Computed values

formula & symmetry & system & theory & remark & result \\
\hline
α-GaN & - & defect pair of an indium atom occupying a gallium lattice site and a vacant nitrogen site ($\mathrm{In_{Ga}}$–$\mathrm{Va_{N}}$), net spin 0 μB at charge +3 and 1 μB at charge +2 & r²SCAN & one charge would lose its carrier to a band; such energies were too low in their lab check & classical (Franck-Condon) emission energy for radiative electron capture at charge +3 2.08 eV; E$_{opt}$ (vertical), hole photoionization to the valence band from charge +3 0.28 eV \\
c-In$_2$O$_3$ & - & vacant indium site ($\mathrm{Va_{In}}$), on the In site with 6 O neighbours at a mean 2.19 Å, net spin 2 μB at charge +1 and 1 μB at charge 0 & HISS & the same atoms are lower as another defect; the host also self-traps holes; such values missed their lab check & vertical photoluminescence energy for hole capture at charge 0 0.17 eV; E$_{opt}$ (vertical), hole photoionization to the valence band from charge +1 2.64 eV \\
beta-Si$_3$N$_4$ & - & nitrogen antisite on the silicon site ($\mathrm{N_{Si}}$), net spin 1 μB at charge -2 and 0 μB at charge -3 & r²SCAN & such energies were too low in their lab check & classical (Franck-Condon) emission energy for radiative electron capture at charge -2 0.09 eV; E$_{abs}$ for electron photoemission to the conduction band from q = -3 (vertical) 3.46 eV; vertical photoluminescence energy for hole capture at charge -3 1.53 eV; E$_{opt}$ (vertical), hole photoionization to the valence band from charge -2 4.89 eV \\
diamond cubic Si & Fd$\bar{3}$m & interstitial magnesium atom ($\mathrm{Mg_{i}}$), net spin 0 μB at charge +2 and 1 μB at charge +1 & DD-r2SCAN & depends on the cell's size; such values missed their lab check & classical (Franck-Condon) emission energy for radiative electron capture at charge +2 0.29 eV; E$_{abs}$ for electron photoemission to the conduction band from q = +1 (vertical) 0.30 eV; vertical photoluminescence energy for hole capture at charge +1 0.85 eV; E$_{opt}$ (vertical), hole photoionization to the valence band from charge +2 0.86 eV \\
diamond-cubic Ge & - & substitutional mercury ($\mathrm{Hg_{Ge}}$), net spin 2 μB at charge 0 and 1 μB at charge -1 & DD-r2SCAN & the spin is unsure; depends on the cell's size; such values missed their lab check & classical (Franck-Condon) emission energy for radiative electron capture at charge 0 0.50 eV; E$_{abs}$ for electron photoemission to the conduction band from q = -1 (vertical) 0.56 eV; vertical photoluminescence energy for hole capture at charge -1 0.14 eV; E$_{opt}$ (vertical), hole photoionization to the valence band from charge 0 0.21 eV \\
zincblende Si$_{0.5}$Ge$_{0.5}$ & - & chromium atom occupying a silicon lattice site ($\mathrm{Cr_{Si}}$), an ordered alloy, net spin 2 μB at charge 0 and 3 μB at charge -1 & r²SCAN & may be a broken-symmetry spin state; such energies were too low in their lab check & classical (Franck-Condon) emission energy for radiative electron capture at charge 0 0.14 eV; E$_{abs}$ for electron photoemission to the conduction band from q = -1 (vertical) 0.32 eV; vertical photoluminescence energy for hole capture at charge -1 0.46 eV; E$_{opt}$ (vertical), hole photoionization to the valence band from charge 0 0.64 eV \\
monoclinic HfO2 & P21/c & S on O's site, on the O site with 3 Hf neighbours at a mean 2.08 Å, net spin 1 μB at charge +3 and 0 μB at charge +2 & HSE & it has rearranged away from the named sites; one charge is never the lowest (negative U); such energies were too low in their lab check & classical (Franck-Condon) emission energy for radiative electron capture at charge +3 3.33 eV \\
beta-Ga2O3 & C2/m & Ag on Ga's site, on the Ga site with 6 O neighbours at a mean 2.00 Å, net spin 1 μB at charge -1 and 0 μB at charge -2 & r²SCAN & the host also self-traps holes; such energies were too low in their lab check & vertical photoluminescence energy for hole capture at charge -2 1.55 eV \\
4H-SiC & P63mc & B on C's site, on the quasi-cubic site of C, net spin 2 μB at charge +1 and 1 μB at charge 0 & r²SCAN & one charge would lose its carrier to a band; such energies were too low in their lab check & classical (Franck-Condon) emission energy for radiative electron capture at charge +1 2.47 eV; E$_{opt}$ (vertical), hole photoionization to the valence band from charge +1 0.14 eV \\
low quartz (SiO$_2$) & - & tellurium atom occupying an oxygen lattice site ($\mathrm{Te_{O}}$), net spin 1 μB at charge +3 and 2 μB at charge +2 & HSE & it has rearranged away from the named sites; an unsure charge correction; such energies were too low in their lab check & classical (Franck-Condon) emission energy for radiative electron capture at charge +3 4.86 eV; E$_{opt}$ (vertical), hole photoionization to the valence band from charge +3 2.96 eV \\
wurtzite ZnO & - & silver atom occupying a zinc lattice site ($\mathrm{Ag_{Zn}}$), net spin 1 μB at charge 0 and 0 μB at charge -1 & HSE & such energies were too low in their lab check & classical (Franck-Condon) emission energy for radiative electron capture at charge 0 0.62 eV; E$_{abs}$ for electron photoemission to the conduction band from q = -1 (vertical) 2.09 eV; vertical photoluminescence energy for hole capture at charge -1 0.45 eV; E$_{opt}$ (vertical), hole photoionization to the valence band from charge 0 1.93 eV \\
2H-AlN & - & mercury atom occupying an aluminum lattice site ($\mathrm{Hg_{Al}}$), net spin 2 μB at charge +1 and 1 μB at charge 0 & r²SCAN & such energies were too low in their lab check & classical (Franck-Condon) emission energy for radiative electron capture at charge +1 4.25 eV; E$_{opt}$ (vertical), hole photoionization to the valence band from charge +1 0.65 eV \\
InGaZnO4 & P2/m & Al on Zn's site next to a vacancy of O, with its cations ordered, on the O site with 3 In + 1 Zn neighbours at a mean 2.12 Å, net spin 1 μB at charge +2 and 0 μB at charge +1, in a metastable form at charge +1 & DD-r2SCAN & one charge is never the lowest (negative U); the pair isn't bound at some charges; such values missed their lab check & classical (Franck-Condon) emission energy for radiative electron capture at charge +2 0.17 eV; E$_{abs}$ for electron photoemission to the conduction band from q = +1 (vertical) 1.97 eV; vertical photoluminescence energy for hole capture at charge +1 2.11 eV; E$_{opt}$ (vertical), hole photoionization to the valence band from charge +2 3.91 eV \\
periclase (MgO) & - & phosphorus atom occupying an oxygen lattice site ($\mathrm{P_{O}}$), net spin 0 μB at charge +3 and 1 μB at charge +2 & HSE & it has rearranged away from the named sites; a lower electronic state was found; one charge is never the lowest (negative U); such energies were too low in their lab check & classical (Franck-Condon) emission energy for radiative electron capture at charge +3 1.15 eV; E$_{opt}$ (vertical), hole photoionization to the valence band from charge +3 5.39 eV \\
alpha-Al$_2$O$_3$ & - & interstitial carbon atom ($\mathrm{C_{i}}$), net spin 0 μB at charge +4 and 1 μB at charge +3, in a metastable form at charge +4 & HSE & the same atoms are lower as another defect; an unsure charge correction; such energies were too low in their lab check & classical (Franck-Condon) emission energy for radiative electron capture at charge +4 3.85 eV; E$_{opt}$ (vertical), hole photoionization to the valence band from charge +4 4.26 eV \\
zincblende GaAs & - & platinum atom occupying a gallium lattice site ($\mathrm{Pt_{Ga}}$), net spin 2 μB at charge +1 and 3 μB at charge 0 & HISS & the spin is unsure; such values missed their lab check & classical (Franck-Condon) emission energy for radiative electron capture at charge +1 1.39 eV; E$_{abs}$ for electron photoemission to the conduction band from q = 0 (vertical) 1.63 eV; vertical photoluminescence energy for hole capture at charge 0 0.09 eV; E$_{opt}$ (vertical), hole photoionization to the valence band from charge +1 0.32 eV \\